Simulation summary

Q: What does r2SCAN give for MgNi2P2 in I4/mmm?
A: The magnetic moment is 0.0 μB/atom.

Q: What does r2SCAN give for TlTi6O4N4 in Pmmn?
A: The magnetic moment is 0.0 μB/atom.

Q: What does r2SCAN give for Ba2HfZrN4 in P4/nmm?
A: The magnetic moment is 0.0 μB/atom.

Q: What does r2SCAN give for Na4Sb2O5 in P1?
A: The magnetic moment is 0.0 μB/atom.

Task: estimate the r2SCAN result for OsAs2Se in Pnnm.
Answer: magnetic moment 0.0 μB/atom

Q: What does r2SCAN give for Nb in P42/mnm?
A: The magnetic moment is 0.0 μB/atom.

Task: estimate the HSE06 result for NaBa2AlO4 in P213.
Answer: magnetic moment 0.0 μB/atom

Q: What does r2SCAN give for Cu9Al in Pbcm?
A: The magnetic moment is 0.0 μB/atom.

Q: What does r2SCAN+rVV10 give for InAs?
A: The magnetic moment is 0.0 μB/atom.

Q: What does r2SCAN give for Hf4AgHg2N2 in P2/m?
A: The magnetic moment is 0.0 μB/atom.

Q: What does r2SCAN give for Ir8Si in Cmmm?
A: The magnetic moment is 0.0 μB/atom.

Q: What does r2SCAN+rVV10 give for chalcopyrite InGaP2 in I-42d?
A: The magnetic moment is 0.0 μB/atom.